At the PBEsol level, a (10$\bar{1}$0)-oriented surface of Rb$_{2}$NaIrBr$_{6}$ [#164] (t$_{film}$ = 6.4 Å) shows an electron affinity of 2.98 eV.
According to PET-OMAD-S (machine-learned potential), WGe2 [I4/mmm] has a volume of 14.9 Å³/atom.